Simulation summary

Q: What does harmonic transition-state theory on optB88-vdW//rev-vdW-DF2 give for IrCl3* → IrCl2* + Cl* on Ir(111) precovered with 15.5 Zn/nm² (1.03 nm² cell) (remark: the same calculation in rev-vdW-DF2 missed its lab check on clean surfaces' barriers; may be too fast, as any rise to the separated fragments isn't counted)?
A: The log10 of the reaction probability per collision from the gas (300 °C) is 0.0.